crystal & symmetry & functional & result \\
\hline
Cs$_{2}$NbF$_{7}$ & C2/c & r²SCAN shifted to the HSE06 gap & n(0) 1.55; high-frequency relative permittivity 2.39; index of refraction at 589 nm 1.56; long-wavelength birefringence 0.031; birefringence at 589 nm 0.032; Abbe number (ν$_{d}$) 67 \\
LiTl$_{2}$AlF$_{6}$ & Fm$\bar{3}$m & r²SCAN shifted to the HSE06 gap & n(0) 1.75; high-frequency relative permittivity 3.08; index of refraction at 589 nm 1.78; Abbe number (ν$_{d}$) 35; direct optical absorption onset E$_{onset}$ at 1 μm⁻¹ 5.51 eV; calculated absorption onset relative to the band gap 0.00 eV \\